Q: What does rev-vdW-DF2 give for a nanosheet of GeSbTe [Pnna] (1-layer)?
A: The cleavage energy is 0.35 J/m².

Task: estimate the rVV10 result for a sheet of ZrTeS4 [P2/m] (2 layers).
Answer: cleavage energy 0.37 J/m²